At the DFT (r2SCAN) level, the (110) surface of ZrSb2 (I4/mcm) shows a work function of 4.60 eV. According to DFT (r2SCAN), Nb$_{4}$O(1 0 1) (I4/mmm) has a surface formation energy of 2.28 J/m².